Computed values

cubic Ta in Im-3m, Bi on Ta's site at the 1/2⟨111⟩ edge dislocation, Burgers vector b = 1/2⟨111⟩, ξ = ⟨112⟩, glide on (110), linear defect density of 1 per 8.0 Å
functional: PBEsol
distance from Bi to its nearest atom (at the core): 2.89 Å
Löwdin charge of Bi (at the core): -0.07 e
distance of its best site from the core's centre: 1.9 Å
excess Voronoi volume of its best site in the clean core: 11.5 %

cubic Si in Fd-3m, Bi on Si's site at the Lomer edge dislocation, Burgers vector 1/2⟨110⟩, line along ⟨110⟩, glide plane (001), core structure: 5/7 ring, one defect per 15.4 Å of line
functional: r2SCAN
remark: the crystal between the cell's cores is strongly sheared
distance from Bi to its nearest atom (in the bulk, charge +1): 2.62 Å
Löwdin charge of Bi (in the bulk, charge +1): 0.31 e